compound	case	functional	remark	transition level above valence band of amorphous In3GaZn2O8 (+5/+4) [eV]
O vacancy next to 2 substitutional N on 2 neighboring O sites, near the interface of amorphous Al2O3 on amorphous In3GaZn2O8	d_int = 0.4 Å (in a-In3GaZn2O8, from interface #1)	DFT (r2SCAN)	one site in one model; a metastable level in HSE06; the glass itself may hold the carrier; involves a charge at which two N have bonded as N2 or its anion; includes a wider rearrangement of the stack; an unsure charge correction; the same calculation in HSE06 missed its lab check	0.99